Simulation summary

According to PBEsol, the (001) surface plane of PbO₂ (lead dioxide) (Pnma) (5.6 Å film) has an IP of 7.25 eV. According to SG4, a 2D sheet of SnSe (tin selenide) has an IP of 3.98 eV. According to HSE06, the (11-20) surface of LaAlWO6 (P312) (7.6 Å film) has an IP of 7.68 eV. At the PBEsol level, an IrBa₃O₆(010) slab (C2/m) (6.0 Å film) (remark: not the ground state) shows an IP of 3.27 eV.